First-principles data

At the HSE06 level, Si-site Co (CoSi) in 3C-silicon carbide (#216) (3C polytype, charge -1, spin 2, about D2d symmetry, nucleus: Si with 4 C at 1.88 to 1.89 Å, 6.16 Å from the atom with the most spin, mean of 4 alike) (remark: the isotropic part lacks core polarization) shows a principal ²⁹Si hyperfine value (smallest in size) of -0.27 MHz, a principal ²⁹Si hyperfine value (middle in size) of -0.30 MHz and a principal ²⁹Si hyperfine value (largest in size) of -0.71 MHz.